First-principles data

Formula; Symmetry; Case; Method; Remark; Result
bilayer of a-ZrO2 on top of a-Al2O3; -; "Zr atom (bonded to 5 O at 1.98 to 2.14 Å; 2.2 Å from the defect's centre; 1.0 Å into the amorphous ZrO2 from the interface) at an O vacancy (charge +2; 0.1 Å into the amorphous Al2O3 from the interface) in a stack"; PBEsol ΔSCF on HSE06 geometries; "atoms' shifts narrowly missed their lab check; one small model of the interface; includes a wider rearrangement of the stack; atoms move off their sites; the defect has rebonded away from its first site"; "core-level Zr 3d binding-energy shift (relative to the same atom without the defect) 0.48 eV; initial-state part of the Zr 3d shift (relative to the same atom without the defect) 0.42 eV; final-state (screening) part of the Zr 3d shift (relative to the same atom without the defect) 0.06 eV"
alpha-quartz GeO2; P3121; F on O's site next to a vacancy of O, charge 0, spin 1/2, about C1 symmetry, nucleus: O with 2 Ge at 1.73 to 1.79 Å, 1.79 Å from the atom with the most spin; PBEsol on HSE06 geometries; this charge is never the stable one; "isotropic ¹⁷O hyperfine coupling a -59.4 MHz; axial ¹⁷O hyperfine coupling b (A∥ = a + 2b) -8.70 MHz; quadrupole coupling eQVzz/h of ¹⁷O -7.49 MHz; net spin on the atom (in its Voronoi cell) 0.059 electrons"